r2SCAN run on a Si dangling bond (backed by two Si and one O) near the interface of Al2O3 on Si(001), 0.6 Å into the Si from interface 1, the upper (001) face of Si against Al2O3, total charge 0, reaction: Si-H + NH3 → Si-NH2 + H2 (remark: one path at one site in one model; the bonds that change differ from those named; the products have a lower arrangement; not checked against measurements) finished: final-state energy E_FS measured from the neutral passivated site and gas-phase NH3 at infinite separation = 0.66 eV